DFT results

otherwise H-terminated Si(001)-2×1, band of the symmetric Ge-H stretch of GeH3 bonded to Ge (2 modes per cell) at the reacting site after the step Ge2H6(g) → GeH3* + GeH3* (at neighbouring atoms of two dimers in one row (bare Ge and bare Ge)), in-plane cell area of 2.4 nm²
functional: rev-vdW-DF2
remark: the product may have lower forms
d_avg of the bonds involved in the stretching mode: 1.542 Å

α-cristobalite SiO2(101) with a single-silanol density of 4.9 nm⁻², band of the O-H stretch of hydrogen-bonded OH bonded to Si (one mode per cell) at the reacting site after the step O-MoCl4* + H2O → O-MoCl3(OH)* + HCl (earlier: MoCl5 binds at O-H and loses Cl as HCl), in-plane cell area of 1.6 nm²
functional: r2SCAN+rVV10
remark: the product may have lower forms
d_avg of the bonds involved in the stretching mode: 0.969 Å
Cartesian spring constant between the bonded atoms along the internuclear axis: 45.8 eV/Å²
HB length (H...O): 1.99 Å